Calculations on Ge2TiZr [Pmn2_1] with r²SCAN+rVV10 yield a ρ_calc of 6.85 g/cm³, a decomposition energy (negative if stable) of 91 meV atom⁻¹, a cohesive energy of 5.52 eV per atom and a DOS at the Fermi level of 0.20 per eV per atom. With HSE06, we obtain for AgF6Li [P-31c] a calculated energy gap of 3.61 eV. With r²SCAN+rVV10, we obtain for BaLa8 [C2/m] a heat of formation of 0.02 eV per atom. Calculations on CaB6 [Pm-3m] with r²SCAN yield a modulus of rigidity (G) of 92.3 GPa and an elastic modulus (E) of 231 GPa. Measurements on CaB6 (Pm-3m) find a Young's modulus of 452 GPa (CaB6 type). With HSE06, we obtain for CdCN2 [R-3m] a calculated minimum direct band gap of 3.71 eV and a calculated E_gap with SO coupling of 3.63 eV. Calculations on platinum(II) sulfide [P4_2/m] with r²SCAN yield a magnetization M of 0.00 μB/atom. Calculations on TaRe2C2 [P63/mmc] (face: (0 0 1), rich: C) with r²SCAN yield a minimum surface energy among (001) terminations at the C-rich end of the chemical potential range of 3.53 J m⁻². With a search for other structures (r²SCAN, from learned potentials' guesses), we obtain for LaMoN3 [R3c] an energy of the lowest-lying other polymorph found by crystal structure prediction with respect to the given structure of 7 meV atom⁻¹. With the study of a defect (r²SCAN+rVV10, along one configuration coordinate), we obtain for a Be-for-Al substitution in Al3I6Sb [Cm] a room-temperature spectral width of the acceptor emission of 0.39 eV and a total Huang-Rhys (HR) factor of the defect centre of 22.8. Calculations on the (100) surface of SnGe9 [I-4] with r²SCAN+rVV10 (remark: may be polar) yield a surface formation energy of 1.25 J m⁻². With HSEsol, we obtain for F3H2NZn2 [P222_1] a calculated minimum direct band gap of 5.22 eV, a ρ_calc of 3.34 g/cm³ and a decomposition energy (negative if stable) of 48 meV atom⁻¹. Calculations on barium orthotellurate [P-1] with HSE06 yield an average volume per atom of 16.5 Å³/atom. Calculations on Be2GaGe2N5 [Cmc2_1] with r²SCAN yield a bulk modulus of 205 GPa. Calculations on the (0 0 1) surface plane of Ba2HfNb2O10Rb2 [Cmcm] with r²SCAN yield a surface formation energy of 0.17 J m⁻². With r²SCAN, we obtain for PZO [P2_1/c] a ρ_calc of 7.48 g/cm³, a decomposition energy (negative if stable) of 45 meV atom⁻¹ and a cohesive energy of 6.11 eV per atom. In the lab, PbZrO3 (Pbam) shows a density of 8.3 g/cm³. With r²SCAN, we obtain for the (1 0 0) surface plane of Al6Fe5Mn [Cmmm] a work function φ of 4.55 eV. Calculations on RhPt5Cu2Al2 [Amm2] with r²SCAN yield a bulk modulus of 224 GPa. Calculations on the (0 0 1) surface plane of As2Cs6Se7 [P2_1] with r²SCAN+rVV10 (remark: from the mean of two faces 0.6 eV apart; about 0.6 eV more on a face of like energy) yield an electron affinity at the semilocal level of 2.09 eV and an IE (semilocal DFT) of 3.41 eV. Calculations on lithium tellurate [P2_1/c] (spin polarization neglected) with r²SCAN+rVV10 yield a ρ_calc of 4.73 g/cm³ and a cohesive energy of 4.16 eV per atom. In the lab, Li2TeO4 (tetragonal, distorted inverse spinel, P4122) shows a density of 4.48 g/cm³ (measured density). Calculations on NNbO47Si15Ti8 [P1] with r²SCAN yield an average volume per atom of 11.8 Å³/atom. Calculations on Ge13Nd3Os4 [Pm-3n] with r²SCAN yield a modulus of rigidity (G) of 68 GPa and an elastic modulus (E) of 173 GPa. Calculations on Cu4Ti5 [I4/mmm] with r²SCAN yield a modulus of rigidity (G) of 61 GPa and an elastic modulus (E) of 159 GPa. With r²SCAN, we obtain for Mn4Sn4W [C2/m] an average volume per atom of 19.6 Å³/atom. With r²SCAN, we obtain for Au4Cd2In [I4/mmm] a heat of formation of -0.17 eV per atom. Calculations on Dy2O3 [Pbcn] with r²SCAN yield a high-frequency dielectric constant ε∞ (r2SCAN) of 4.05. As measured, Dy2O3 (phase not stated) has an electronic permittivity of 3.42 (optical-region permittivity, evaporated thin film, amorphous or polycrystalline). With r²SCAN+rVV10, we obtain for AlAs8Ga7 [F-43m] a heat of formation of -0.46 eV per atom. Calculations on Cd4Te3S [R3m] with r²SCAN+rVV10 yield a ρ_calc of 5.60 g/cm³, a decomposition energy (negative if stable) of 37 meV atom⁻¹ and a cohesive energy of 2.54 eV per atom. Calculations on O5Sr3Ti [P4/mmm] with r²SCAN yield an average volume per atom of 14.6 Å³/atom. With r²SCAN, we obtain for BaV2O6 [Pmc21] a ρ_calc of 3.65 g/cm³, a decomposition energy (negative if stable) of 32 meV atom⁻¹ and a cohesive energy of 5.97 eV per atom. Calculations on Li5Ag3Be4F16·4H2O [P1] with r²SCAN yield an energy gain upon hole self-trapping of 1.79 eV and a separation between the STH level and the top of the valence band of 3.69 eV. Calculations on copper(II) chromate [P2_1/m] with r²SCAN+rVV10 yield an average volume per atom of 11.6 Å³/atom. Calculations on AgBa3Cu [C2/m] with r²SCAN+rVV10 yield a ρ_calc of 4.73 g/cm³ and a cohesive energy of 2.86 eV per atom.